First-principles data

Within r2SCAN meta-GGA, barium manganese antimonide (BaMnSb) (P4/nmm, No. 129) (remark: not the ground state; without LO-TO splitting) is found to have an ω_max(Γ) of 159 cm^-1.